Within DFT-PBE, tetragonal Nb1 Ru4 Ta3 (I4/mmm, No. 139) is found to have a volume of 16.0 Å³/atom.
monoclinic Mo1 Si4 W1 (P2, No. 3) (-3% (001) biaxial strain) was studied in DFT-PBEsol, where its volume equals 12.7 Å³/atom.